compound; symmetry; case; functional; remark; result
one Ti atom on free-standing pristine monolayer h-BN, at 2% biaxial tension; -; relaxed adsorption geometry; r2SCAN+rVV10; this method missed its lab check; atom–sheet distance, measured from the sheet's mid-plane 2.00 angstrom
zinc-blende Ge0.5Si0.5; -; Ca(Si) center, ordered structure, charge state -2, off-center Ca; r2SCAN; -; "length of each of the 3 shortest Ca–Ge contacts, counting neighbors of Ca and of its unrelaxed position 2.82 angstrom; Ca–Ge bond-stretching force constant k (3 closest Ge among the neighbours of Ca and of its original site) 4.5 eV/Å²; d(Ca–Ge) for the 4th closest Ge atom among the neighbours of Ca and of its initial site 2.86 angstrom; longitudinal spring constant between calcium and its 4th nearest germanium atom among the neighbors of its relaxed and initial positions 4.3 eV/Å²"
(110) surface of ZnF2 with one extra ZnF2 unit; -; reaction Zn* + 2 F* + 2 HCl(g) → ZnCl2(g) + 2 HF(g) at the added Zn atom (originally bonded to 5 F), A = 1.65 nm² per surface cell; HSE06-D3(BJ)//r2SCAN+rVV10; r2SCAN+rVV10 missed its lab check on which materials etch; overall reaction energy, normalised to the number of atoms removed 0.70 eV
wurtzite GaN alloyed with La at 16.7% of the cation sites; -; (0001) film, biaxial strain ε = 0%, one quasi-random cation arrangement in a Ga40La8N48 cell; PBEsol; not checked against measurements; "ε_⊥(0) relative to c at fixed strain 13.45; ε_zz (static, z ∥ c) at constant strain 15.40"
TiF4 adsorbed on the clean Mo(110) surface; -; intact molecule, surface coverage 0.89 nm^-2; r2SCAN+rVV10; -; "net QTAIM charge of the adsorbate -0.90 e; adsorption-induced work function change 0.38 eV"
(0001)-oriented wurtzite AlN between shorted (111)-oriented iridium electrodes; -; 8 cation monolayers numbered in the direction of the polarization, single-domain state, abrupt contacts to face-centred cubic Ir strained onto the film; r2SCAN+rVV10; not checked against measurements; "polar cation–anion offset (out of plane, cation plane no. 1) 0.54 angstrom; polar cation–anion offset (out of plane, cation plane no. 2) 0.59 angstrom; polar cation–anion offset (out of plane, cation plane no. 3) 0.59 angstrom; polar cation–anion offset (out of plane, cation plane no. 4) 0.59 angstrom; polar cation–anion offset (out of plane, cation plane no. 5) 0.59 angstrom; polar cation–anion offset (out of plane, cation plane no. 6) 0.59 angstrom"
amorphous In-Ga-Zn-O (In:Ga:Zn = 10:1:1); -; "In atom (bonded to 6 O; 2.79 Å from the defect) at an O vacancy holding two H (charge +2; as one H on metal and a hydroxyl; the missing O was bonded to 4 In; nearest metals In at 2.1 Å, In at 2.2 Å, In at 2.3 Å, In at 2.3 Å and In at 3.4 Å)"; r2SCAN; "not checked against measurements; a learned potential made the glass; without the cell's charged background, about 0.2 eV higher per unit of positive charge; with the core hole its sign may differ"; "initial-state indium 1s core-electron binding energy minus its mean value in the film without defects 0.17 eV; initial-state In 1s core-level binding energy shift relative to the same atom in the defect-free structure 0.05 eV"
the gas-phase dissociation SiF2(NH2) → SiF(NH2) + F; -; -; PBE0-D3(BJ)//ωB97X-D3(BJ); not checked against measurements; BDE at 0 K 4.54 eV
low-density a-InGaZnO4 model with ρ = 4.75 g·cm⁻³; -; "Ga atom (bonded to 5 O; 3.50 Å from the defect) at interstitial H (charge -1; as H on metal; nearest metals Zn at 1.6 Å, In at 2.1 Å, Zn at 2.1 Å, Ga at 3.0 Å and In at 3.2 Å)"; r2SCAN; "not checked against measurements; a learned potential made the glass; usually not the lowest form at this charge; without the cell's charged background, about 0.2 eV higher per unit of positive charge; with the core hole its sign may differ"; "initial-state gallium 1s core-electron binding energy minus its mean value in the film without defects 0.02 eV; initial-state Ga 1s core-level binding energy shift relative to the same atom in the defect-free structure -0.31 eV"
gaseous Sn(O2CH)⁻; -; triplet, rearranged, anion of: (formato)tin; ωB97X-D3(BJ); -; "Sn partial atomic charge (Hirshfeld) -0.42 e; Hirshfeld spin density on Sn 1.90"
monoclinic Ru2La5; C2/c; r2SCAN-optimized geometry with lattice parameters b < c < a; r2SCAN + SOC; -; ⟨v_F⟩ 2.21 ×10⁵ m/s
α-quartz SiO2; P3221; Zr(Si) center, charge -1, spin 1/2, about C2 symmetry, nucleus: Si with 4 O at 1.58 to 1.63 Å, 3.21 Å from the atom with the most spin, mean of 2 alike; HSE06; a lower, rearranged state exists; "spin density integrated over the atom's Voronoi cell 0.007 electrons; d-orbital spin population in the atom's PAW sphere 0.001 electrons"